Calculated properties

Compound	Symmetry	Case	Theory	Remark	Result
larnite (C2S)	-	hole transport	HSE06 + SOC	The holes are so heavy that they may hop rather than move in bands, which the calculation assumes	thermopower at 600 K for a doping level of 1e+18 cm⁻³ 815 uV/K; thermopower at 600 K for a doping level of 1e+19 cm⁻³ 616 uV/K; thermopower at 600 K for a doping level of 1e+20 cm⁻³ 418 uV/K; thermopower at 600 K for a doping level of 1e+21 cm⁻³ 217 uV/K
Ba₂UO₂(PO₄)₂	P1̄, #2	negative charge carriers (e⁻)	r2SCAN + SOC	The electrons are so heavy that they may hop rather than move in bands, which the calculation assumes	thermopower at room temperature for a doping level of 1e+18 cm⁻³ -769 uV/K; thermopower at room temperature for a doping level of 1e+19 cm⁻³ -571 uV/K; thermopower at room temperature for a doping level of 1e+20 cm⁻³ -372 uV/K; thermopower at room temperature for a doping level of 1e+21 cm⁻³ -165 uV/K
InGa₂F₉	P321, #150	-	r2SCAN	-	peak electromechanical coupling k² of the shear thickness mode 5.0 %; maximum e31,f 0.32 C m⁻²; energy-harvesting figure of merit FOM_max 1.9 GPa
Ca₃GeSe₄	Pmm2, #25	for T = 300 K	r2SCAN+rVV10	-	frequency at 50% cumulative lattice thermal conductivity for 100 nm grains 93 cm-1; frequency at 90% cumulative lattice thermal conductivity for 100 nm grains 187 cm-1